Simulation summary

Q: What does r²SCAN give for Pt diffusion by exchange with a vacancy in MoSi2 [I4/mmm, No. 139] (substituting for Si, as a complex with a vacant Si site)?
A: The Q_Bader(Pt), lowest-energy state is -0.99 e, the μ(Pt) in the lowest-energy state is 0.0 μ_B, the relaxation volume in the lowest-energy state is 1.8 Å³, the minimum Pt-Mo distance in the ground state is 2.53 Å and the minimum Pt-Si distance in the ground state is 2.55 Å.

Task: estimate the ωB97M(2)//PBE0-D3(BJ) result for the gas-phase reaction GaMe2(OiPr) + NH3 → GaMe(NH2)(OiPr) + CH4 (remark: not checked against measurements; the barrier from the reactants' complex may be much higher).
Answer: apparent enthalpy barrier of the single step at 298 K, relative to infinitely separated reactants 92.2 kJ/mol

Task: estimate the r2SCAN+rVV10//rev-vdW-DF2 result for the splitting of surface-bound MoOCl3 into surface-bound MoCl3 and one oxygen adatom on the (001) face of beta-Mo2N terminated by molybdenum and nitrogen (remark: the same calculation in rev-vdW-DF2 missed its lab check; it probably has a faster way to split).
Answer: barrier height from the adsorbed reactant to the transition state 1.79 eV and energy of the activated complex relative to the reactant in the gas phase -4.29 eV

Task: estimate the rev-vdW-DF2//r2SCAN+rVV10 result for MoF6 on the fluorinated β-Ga2O3(010) surface carrying 2.9 terminal and 8.7 bridging F atoms per nm² (molecular adsorption, coverage 0.73 nm⁻²) (remark: not checked against measurements; the surface is metastable, as it has a lower form).
Answer: adsorption energy (negative if bound) -0.55 eV

Q: What does rev-vdW-DF2 on r2SCAN+rVV10 geometries give for the reaction Al-O + HF → Al-F + H-O of one molecule with one Al-O bond in non-crystalline Al2O3 (attack on Al bonded to 4 O, cleaving one 1.68 Å bond to O that bridges 2 Al at 125°, site chosen for low product energy) (remark: the same calculation in r2SCAN+rVV10 missed its lab check on reaction energies; a learned potential made the glass; other bonds change too; the search is unsure in glasses with a metal; the molecule falls apart with no barrier; the attacked bond doesn't fully break)?
A: The reaction energy relative to the gas-phase molecule and the pristine glass (negative = exothermic) is -1.37 eV.

Task: estimate the r2SCAN+rVV10 result for atomic O adsorbed on TiN(111), with a full layer of O in the places of the next N (coverage 1.08 per nm²) (remark: an idealized termination; a bond of the surface opens).
Answer: shortest bond from adsorbate O to surface Ti 1.60 Å

Task: estimate the r2SCAN+rVV10 result for tetragonal (P42/nmc) ZrO2 with Se on 1.56% of the anion sites (Zr32O63Se cell at its equilibrium lattice parameters) (remark: the tetragonal cell is distorted, and is tetragonal only on average; the cell is held, and may deform if free).
Answer: mean Z* of Zr 5.43 e, mean Z* of O -2.73 e and mean Z* of Se -1.85 e

Task: estimate the r2SCAN ΔSCF on r2SCAN+rVV10 geometries result for an O atom (in a molecule with no bond to the surface; bonded to C and Si; accepting an H bond from O; one of 2 alike) of intact adsorbed Si(nPr)(OMe)3 on a-SiO2 functionalized with OH at 4.1 groups/nm² (adsorbed at a surface density of 0.69 × 10¹⁴ per cm²) (remark: not checked against measurements; one small patch, and a learned potential made the glass; the surface is metastable, as it has a lower form).
Answer: core-level O 1s binding-energy shift (relative to O bonded to C and Si in gaseous Si(nPr)(OMe)3) 0.36 eV, initial-state part of the O 1s shift (relative to O bonded to C and Si in gaseous Si(nPr)(OMe)3) 1.17 eV and final-state (screening) part of the O 1s shift (relative to O bonded to C and Si in gaseous Si(nPr)(OMe)3) -0.81 eV

Q: What does r2SCAN+rVV10 give for a slab model of the monoclinic Hf0.5Zr0.5O2 (011) surface (P21/c, free-standing, 8 cation layers) (ordering: alternating Hf/Zr planes, biaxial strain: +3%, adsorbates: none) (remark: not checked against measurements)?
A: The surface energy σ (mean of both faces, relative to the equally strained crystal) is 1.75 J/m², the energy difference ΔE relative to the undeformed monoclinic (P21/c) bulk crystal is 602.6 meV per cation, the total energy of the uncleaved crystal at matching strain relative to that of undeformed monoclinic bulk (space group P21/c) is 58.7 meV per cation and the magnitude of the vacuum potential step across the slab is 0.07 eV.

Task: estimate the RPBE on rescaled rev-vdW-DF2 geometries result for Zn substituting for one Al atom at a depth of 1.1 Å in Al-terminated Al3Ti(110) (remark: the same calculation in rev-vdW-DF2 missed its lab check on pure metals).
Answer: substitution energy of Zn for Al relative to bulk Zn and bulk Al 0.52 eV and segregation energy ΔE_seg referenced to a like site 4.0 Å beneath the surface (negative values favour this site) -0.03 eV

Q: What does transition-state theory on r2SCAN-D4//PBE0-D3(BJ) give for the gas-phase reaction Rh(allyl)(chd) + H2 → RhH(chd) + propene (chd: 1,3-cyclohexadiene) (remark: not checked against measurements; a lower saddle may have been missed; oxidative addition wasn't searched)?
A: The log10 of the reaction frequency per molecule (s⁻¹) in 100 Pa of co-reactant at 200 °C is -12.1, the log10 of the reaction frequency per molecule (s⁻¹) in 100 Pa of co-reactant at 300 °C is -9.3 and the log10 of the reaction frequency per molecule (s⁻¹) in 100 Pa of co-reactant at 400 °C is -7.3.

Task: estimate the r2SCAN (VASP) result for arsenic on a phosphorus site at a coherent twin boundary (CTB) on (111) in GaP [F-43m, No. 216] (rotational twin, defect charge q = 0).
Answer: arsenic Bader net charge at the nearest site to the fault plane -0.7 e, closest arsenic–gallium contact at the position nearest the plane of the fault 2.427 Å, distance of the As atom from its nominal position when occupying the site nearest the fault plane 0.00 Å, Q_Bader(As), far from the fault -0.7 e, shortest nearest-neighbour distance d(As–Ga) at a site remote from the fault 2.425 Å and As off-site displacement (far from the fault plane) 0.00 Å

Task: estimate the r2SCAN+rVV10 with PBEsol's Born charges and ε∞ result for perovskite SrTiO3 with 1 La for Sr and 1 Li for Sr in 8 formula units (lowest arrangement found, stress-free, space group Amm2, pseudocubic axes a ≤ b ≤ c, single domain at 0 K and fixed strain) (remark: this method missed its lab check; the cell is polar, so this may be a frozen ferroelectric's response; omits the quantum motion that keeps real SrTiO3 non-polar).
Answer: εr along a between E = −1 and +1 MV/cm 124, polarization change ΔP along a under an applied field of 1 MV/cm 10.93 μC/cm² and dielectric energy density under a field of 1 MV/cm applied along a 5.04 J/cm³

Q: What does PBEsol ΔSCF on r2SCAN geometries give for an added O atom (bonded to 5 Ta at 2.11 to 2.54 Å; in the electrode's outer plane) at O on N's site (in the electrode's outer plane) in a stack of m-phase HfO2(001) contacted on both sides by TaN(001) (remark: atoms' shifts narrowly missed their lab check; one small model of the interface; the stack has a lower, rebuilt form; the shift's zero is unsure by a few tenths of an eV)?
A: The O 1s XPS chemical shift relative to the average binding energy 3–5.5 Å from the metal electrode in defect-free monoclinic HfO2(001) is 0.15 eV, the initial-state component of the O 1s CLS vs. the mean line in pristine m-HfO2(001) at 3–5.5 Å from the metal is 0.84 eV and the core-hole screening contribution to the O 1s BE shift, referenced to the average over sites 3–5.5 Å from the metal in defect-free m-HfO2(001) is -0.69 eV.

Task: estimate the r2SCAN+rVV10 on r2SCAN geometries result for an extra La atom in amorphous SiOCN with 11% H (charge 0, mean over cells' lowest sites) (remark: not checked against measurements; the glass is a bond-switching model; charge or spin leaves the guest in some cells).
Answer: E_sol (ref. bulk La) -1.73 eV and solution energy relative to a free lanthanum atom -5.94 eV

Task: estimate the transition-state theory on rev-vdW-DF2//r2SCAN+rVV10 result for the reaction HfCl4 → HfCl3* + Cl* at a full inhibitor layer of 3-hexyne (bound by hexyne + H* → C6H11*; 2.5 per nm²) on amorphous HfO2 with 6.7 OH per 100 Å² of surface (1.19 nm² slab cell, gas phase at 10 Pa) (remark: not checked against measurements; a lower path may exist; from a constrained structure, not a true saddle; includes a rearrangement of the surface; one patch of a glass that a learned potential made; the top may be a constrained point on the way into the layer; with estimated vibrations).
Answer: log10 of the rate constant from the adsorbed state in s⁻¹ at 250 °C -0.9

Task: estimate the ωB97M-V//ωB97X-D3(BJ) result for the gas-phase dissociative electron attachment e⁻ + GaMe2(NSi2H6) → GaMe(NSi2H6) + CH3⁻ (remark: not checked against measurements).
Answer: reaction threshold energy from thermochemistry at 0 K 3.22 eV

Task: estimate the r2SCAN+rVV10 result for the reaction Si-CH3 + H2O → Si-OH + CH4 of one molecule with one Si-CH3 bond in hydrogenated amorphous silicon carbonitride (a-SiCN:H, 39 at.% H, Si36N22C28H54 cell) (TS geometry, one site chosen for a low TS energy (before reaction: bond length 1.86 Å, Si under attack bound to 3 N and 1 C, departing C bound to 3 H and 1 Si at 109°, 112° and 113° from the bond)) (remark: the glass is a bond-switching model).
Answer: Bader charge on the attacked Si atom 3.06 e, atoms-in-molecules (AIM) net charge of the leaving carbon -0.57 e, QTAIM charge of the molecule's O atom -1.40 e and atoms-in-molecules (AIM) net charge of the transferred hydrogen 0.45 e

Q: What does B3LYP-D4/C-PCM give for the first intermediate in the aqueous cleavage of the Si-N bond of Si(OH)3-NH2 (a cluster model of silicon nitride) by acid hydrolysis with H3O⁺ (6 further explicit waters, etchant at 1 mol/L, associative path; at this point: adduct)?
A: The r(Si–N_leaving) is 1.934 Å.

Q: What does RPBE//rev-vdW-DF2 give for WO2Cl2(ads) → WOCl2(ads) + O(ads) on Si-terminated tetragonal WSi2(112) (remark: an earlier saddle may be higher; it probably has a faster way to split)?
A: The barrier height from the adsorbed reactant to the transition state is 1.17 eV and the energy of the activated complex relative to the reactant in the gas phase is -0.28 eV.

Task: estimate the rev-vdW-DF2 result for Mo(CO)(NO)* → Mo(CO)* + NO* on Mo(111) (remark: this method puts whole depositions too far uphill).
Answer: ΔEr (each adsorbed species calculated separately) 0.24 eV

Task: estimate the RPBE result for S segregant at the N-terminated Mo(110)/TiN(111) coincidence interface (area per solute 0.98 nm², supercell with 14:13 surface cells, rotation angle 0.8°, in-plane strains in TiN of 0.2% and -2.7%) (remark: the same calculation in r2SCAN missed its lab check; an idealized interface, with no sites tried inside the TiN; the fracture surfaces are metastable).
Answer: solute-induced change in the work of separation per solute atom in the Rice-Wang model, solute on the TiN side after fracture (negative = embrittling) -0.48 eV

Q: What does r2SCAN with semicore states give for a Ga atom (bonded to 5 O at 1.84 to 2.07 Å) in a-InGaZnO (In:Ga:Zn = 2:1:3) (sample 1, generated by quenching, no defect introduced) (remark: such values missed their lab check; a learned potential made the glass)?
A: The ⁷¹Ga quadrupole coupling C_Q (eQV_zz/h) is -14.9 MHz.

Task: estimate the DD-PBE0 result for Cl_O in amorphous In-Ga-Zn-O (In:Ga:Zn = 1:3:6) (mean across sites) (remark: a learned potential made the glass; not checked against measurements).
Answer: O vacancy filling energy relative to ½Cl2 (q = 0 empty, q = +1 filled, EF at the CBM, negative if exothermic) -1.35 eV and O vacancy filling energy relative to ½Cl2 (q = +2 empty, q = +1 filled, EF at the CBM, negative if exothermic) -2.77 eV

Task: estimate the r²SCAN result for HfIr3 [Pm-3m] (remark: not checked against measurements).
Answer: Sharvin conductance per unit area through the (001) plane 0.907 ×10¹⁵ S/m², Sharvin conductance per unit area through the (110) plane 0.875 ×10¹⁵ S/m², Sharvin conductance per unit area through the (111) plane 0.883 ×10¹⁵ S/m² and average Sharvin conductance per unit area over all plane orientations 0.889 ×10¹⁵ S/m²

Q: What does HSE06 on r2SCAN+rVV10 geometries give for polar orthorhombic (Pca2_1) HfO2, Si on 6.25% of cation sites, uncompensated O vacancies on 1.56% of O sites (stress-free, single Hf30Si2O63 special quasirandom structure, collective polarization reversal through the Pbcm intermediate with oxygen crossing the cation planes)?
A: The theoretical energy band gap (at the transition state) is 2.35 eV.

Q: What does r²SCAN give for F_i in the Mo(110)/a-SiO2/Mo(110) stack with 1.8 excess O per nm² (1.7 Å from the outermost atomic plane of the electrode at interface 1, 8.9×10¹³ cm⁻²) (remark: one site in one model; includes a wider rearrangement of the stack; only its sign was checked against measurements)?
A: The electron barrier shift (positive for an increase in effective work function) is 0.02 eV.

Q: What does LAK on r2SCAN geometries give for an O atom (bonded to 3 Ga; 3.95 Å from the defect) at an O vacancy (charge +2; the missing O was bonded to 2 Ga and 2 Zn; nearest metals Ga at 2.2 Å, Ga at 2.4 Å, Zn at 2.5 Å, Zn at 2.7 Å and Ga at 3.0 Å) in amorphous Ga-Zn mixed oxide with a molar Ga-to-Zn ratio of 5:1 (remark: such values missed their lab check; a learned potential made the glass; includes a lasting rearrangement of the glass)?
A: The oxygen-17 quadrupolar coupling C_Q is 4.73 MHz.

Q: What does ωB97X-D3(BJ) give for an intermediate of the gas-phase oxidative addition Ru(CH2CHCH2)2 + H2 → RuH2(CH2CHCH2)2 (singlet, with both the old and the new bonds)?
A: The scissile H–H bond distance is 0.88 Å, the Mayer BO for the H-H bond that undergoes cleavage is 0.60, the Ru–H distance for the shorter bond formed in the reaction is 1.71 Å, the MBO of the shorter Ru–H bond formed by the reaction is 0.34, the Ru–H bond length (longer bond formed by the reaction) is 1.74 Å and the Mayer bond order (MBO) of the longer Ru–H bond made in the reaction is 0.35.

Task: estimate the r²SCAN result for AlN [P63mc] (wurtzite structure, in uniaxial strain normal to (11-20), lateral lattice held) (remark: past the first instability in r2SCAN).
Answer: ΔV/V0 at 24% tensile strain 24.0 %, ΔV/V0 at 27% tensile strain 27.0 %, ΔV/V0 at 30% tensile strain 30.0 %, ΔV/V0 at 33% tensile strain 33.0 % and ΔV/V0 at 36% tensile strain 36.0 %

Task: estimate the rev-vdW-DF2 result for the surface reaction CH3N(CH3)CH2CHN(CH3)CH3_ads → CH3N(CH3)CH2CN(CH3)CH3_ads + H_ads on NiAl(110), Al/Ni termination (remark: not checked against measurements).
Answer: ΔEr (each adsorbed species calculated separately) 0.24 eV

Q: What does ωB97X-D3(BJ) give for gaseous Ti(MeCp)Cl3⁻ (doublet, anion of: trichloro(methylcyclopentadienyl)titanium)?
A: The lowest spin population on an individual chlorine atom from Hirshfeld analysis is 0.02 and the highest Hirshfeld spin population among the chlorine atoms is 0.04.